Simulation summary

When YZr4N4 in I4/m is calculated with r2SCAN, the volume is 14 Å³ per atom.

When PtSi on Si(110) is calculated with r2SCAN, the interface energy is 0.776 J/m².

When rhombohedral RbDyO2 (10-11) grown on tetragonal silver indium sulfide (110), coincidence cell 2 is calculated with r2SCAN+rVV10 with HSE06 band edges (remark: 4f levels left out), the valence offset (film less substrate) is -0.339 eV and the conduction offset (film less substrate) is 3.24 eV.

We ran self-consistent phonons (a learned potential corrected by r2SCAN, on DFT's structure as the potential relaxed it when warm) on barite-type barium selenate (temperature: 300) and found that its anharmonicity σ, without zero-point motion, at 300 K by SCPH in a potential corrected to r2SCAN is 0.26.

When P4/nmm TaMoN(001) on C2/m TaSb2(001) is calculated with r2SCAN+rVV10, the work of separation is 2.06 J/m², the shortest distance across is 2.17 Å and the contact potential is -1.04 eV.

We ran r2SCAN+rVV10 with HSE06 band edges on hexagonal Nb4AlC3 (0001) on a monoclinic Bi2Se3O10 (100) substrate, coincidence cell 3 (remark: this method failed a lab check: a barrier's change between two metals on one substrate) and found that its electron barrier is 1.53 eV and its hole barrier is 3.17 eV.

When the InxAl1−xAs (x = 0.8125)/indium phosphide heterojunction, pseudomorphic on InP(001) is calculated with HSE06 + SOC, the electron barrier from the first layer into the second is 0.201 eV, the hole barrier from the first layer into the second is 0.432 eV, the calculated first layer's gap is 0.751 eV and the calculated second layer's gap is 1.38 eV.

When rhombohedral rubidium iodate (11-20) on top of tetragonal barium titanate (110) is calculated with r2SCAN+rVV10, the work of separation is 0.799 J/m², the shortest distance across is 2.12 Å and the interface dipole is -0.332 eV.

We ran r2SCAN with HSE06 band edges on the titanium nitride/cadmium sulfide (10-10) interface (remark: this method failed a lab check: a barrier's change between two contacts on one III–V crystal; this method failed a lab check: a barrier's change between two nitrides or other such compounds on Si or Ge) and found that its electron barrier is 0.0691 eV and its hole barrier is 2.09 eV.

We ran r2SCAN on HfTa2N in P4/nmm and found that its magnetic moment is 0.0 μB per atom.

When C11b TaNi2 (110) on a trigonal SrMg2As2 (0001) substrate is calculated with r2SCAN+rVV10 with HSE06 band edges (remark: this method failed a lab check: a barrier's change between two metals on one substrate), the electron barrier is 0.867 eV and the hole barrier is 0.992 eV.

When tetragonal lanthanum oxytelluride (101) grown on cubic gallium arsenide (111)B, coincidence cell 2 is calculated with r2SCAN+rVV10 with HSE06 band edges, the valence offset (film less substrate) is -1.30 eV and the conduction offset (film less substrate) is 0.0140 eV.